DFT results

formula  space group  case  functional  electronic density of states near the Fermi level (within about 0.2 eV) [states/eV per atom]
SnTi3  Cmcm, #63  -4.5% (001) biaxial strain  LDA  0.960